Computed values

We ran DFT (PBEsol) on the Hf-In-Bi compound HfIn7Bi8 in C2 (near pair) and found that its shortest Hf–Hf distance is 3.679 angstrom.